DFT results

Crystal & Symmetry & Case & Method & Result \\
\hline
cubic Sr3SnS4 & Pm-3m, no. 221 & - & GGA-PBEsol & lowest optical phonon at the zone centre (negative if imaginary) -106.8 cm⁻¹ \\
tetragonal Ba3LaAu4 & P4/mmm, no. 123 & - & r2SCAN meta-GGA & volume 30 Å³/atom \\
K2CdSnI6 & R3 & -1% biaxial strain in the (0001) plane & r2SCANh & computed smallest direct gap 2.453 eV \\
rhombohedral CuMn2NbO6 & R3, no. 146 & - & optPBE-vdW & largest spin moment on one atom 4.191 μB \\
orthorhombic Ca2MnO3 & Immm, no. 71 & ε_[010] = +2.4%, uniaxial & HSE06 hybrid DFT & computed band gap 4.0 eV \\
orthorhombic TaFeB2 & Pnma, no. 62 & - & GGA-PBEsol & volume 9 Å³/atom \\
tetragonal Rb3TcO4 & I-42m, no. 121 & ε = +2% along [100], all other strain components zero & mBJ & electron effective mass 3.37 m_e \\
orthorhombic PdAu5Ni4 & Cmmm, no. 65 & - & r2SCAN meta-GGA & bulk modulus 169 GPa \\